Simulation summary

Within rev-vdW-DF2, C5P4 (R3c, no. 161) is found to have a heat of formation of 1.1 eV/atom.

FrAg2CuS2 (C2/m, no. 12) was studied in HSE06, where its ⟨d⟩ from the S site to its 3 NNs equals 2.311 Å.

CaMgPH (R-3m, no. 166) ((0001)-plane biaxial strain: +2%, cell clamped out of plane) was studied in r2SCAN, where its electron effective mass equals 0.50 m_e.

Within r2SCAN, B5N2P2Sb (R3m, no. 160) is found to have a volumetric mass density of 4.194 g cm⁻³, a mean nearest-neighbor separation of 1.775 Å, a lattice constant a of 3.065 Å, a length of lattice vector c of 38.79 Å and an average first-shell bond length around the B site of 1.823 Å.

Within PET-OMat-S (machine-learned potential), AgCrTe2 (R-3m, no. 166) is found to have a K0 of 44 GPa.

Ga2Se2Te (I41md, no. 109) ((001)-plane biaxial strain: +1.5%, cell clamped out of plane) was studied in r2SCANh, where its calculated Eg (direct) equals 2.671 eV.

NbSn3S2Se6 (P2/m, no. 10) (-1.5% axial strain in the [001] direction) was studied in r2SCAN+rVV10, where its atomic volume equals 25 Å³/atom.

ScMn2 (Fd-3m, no. 227) was studied in HISS (remark: doubtful), where its total magnetic moment per atom equals 2.5 Bohr magnetons per atom.

Li2BaCrO4 (I-42m, no. 121) (in the Li2SrCrO4 lattice) was studied in PBEsol, where its c44 equals 13.38 GPa, its largest local magnetic moment (spin contribution) equals 1.513 Bohr magnetons, its isotropic Poisson ratio (VRH) equals 0.394, its longitudinal acoustic velocity (polycrystalline average) equals 5.907 km s⁻¹, its isotropic aggregate VS equals 2.468 km s⁻¹ and its elastic-constant Debye temperature TD equals 367.8 K.

Cr4AgCdSe8 (F-43m, no. 216) was studied in r2SCAN, where its K0 equals 72 GPa.

Within HSE06, Li2Ga2SiS6 (Cc, no. 9) is found to have a calculated energy band gap of 3.7 eV.

Within WC, niobium(III) nitride (Cmcm, no. 63) (in the MoN lattice) is found to have a D(E) averaged from about 0.4 eV below to about 0.4 eV above EF of 0.330 states/eV per atom.